CeRhC₂ (space group P4₃) was studied in r2SCAN meta-GGA, where its formation energy equals -0.4 eV/atom.
Within r2SCAN meta-GGA, Na₄PuHf₃S₈ (space group R3̄m) is found to have a formation energy of -1.7 eV/atom.
Within r2SCAN meta-GGA, Cu₅Sn (space group C2) is found to have a formation energy of 0.1 eV/atom.
CaPtAu2Ga4 (space group R-3m) was studied in r2SCAN meta-GGA, where its formation energy equals -0.5 eV/atom.
CH₃LiO₃ (space group Pna2₁) was studied in r2SCAN+rVV10, where its formation energy equals -1.3 eV/atom.
Within r2SCAN+rVV10, C₁₈H₃₆I₂₀N₄ (space group P1̄) is found to have a formation energy of -0.1 eV/atom.
Ba₂YMgTe₅ (space group Cmc2₁) was studied in r2SCAN+rVV10, where its formation energy equals -1.6 eV/atom.
Within r2SCAN+rVV10, RbTaOI4 (space group C2) is found to have a formation energy of -1.4 eV/atom.
Within r2SCAN+U, BiMnO4 (space group P2/c) is found to have a formation energy of -1.4 eV/atom.
BaPdO2 (space group Cmcm) was studied in r2SCAN meta-GGA, where its formation energy equals -1.8 eV/atom.
Pt₂TiAl (space group Pmmn) was studied in r2SCAN meta-GGA, where its formation energy equals -1.1 eV/atom.
Mn₂Co₂Ni₂InGa (space group P4̄m2) was studied in r2SCAN meta-GGA, where its formation energy equals -0.3 eV/atom.
Within r2SCAN+U, LuMnF₆ (space group I4/mmm) is found to have a formation energy of -3.5 eV/atom.
Within r2SCAN meta-GGA, Zr3GeAs2 (space group Immm) is found to have a formation energy of -1.1 eV/atom.
La₂IrSn₂ (space group C2/m) was studied in r2SCAN meta-GGA, where its formation energy equals -0.9 eV/atom.
Within r2SCAN meta-GGA, BaAg₆Sn₆ (space group Immm) is found to have a formation energy of -0.1 eV/atom.
Zr₂ON₂ (space group Cm) was studied in r2SCAN meta-GGA, where its formation energy equals -2.3 eV/atom.
La₂Ni₃PdSb₄ (space group P4̄m2) was studied in r2SCAN meta-GGA, where its formation energy equals -0.8 eV/atom.
Ca₄Pt (space group Pm3̄m) was studied in r2SCAN meta-GGA, where its formation energy equals -0.5 eV/atom.
Ag₂CuPuO₆ (space group C2/m) was studied in r2SCAN+U, where its formation energy equals -1.3 eV/atom.
Within r2SCAN meta-GGA, La₅CoGa₂ (space group Pbam) is found to have a formation energy of -0.4 eV/atom.
La₄AuGa₁₂ (space group Im3̄m) was studied in r2SCAN meta-GGA, where its formation energy equals -0.6 eV/atom.
Within r2SCAN meta-GGA, TiNb₁₄Mo (space group Cmmm) is found to have a formation energy of 0.0 eV/atom.
Within r2SCAN+rVV10, Cs₃Pb₂I₄Cl₃ (space group Imm2) is found to have a formation energy of -1.5 eV/atom.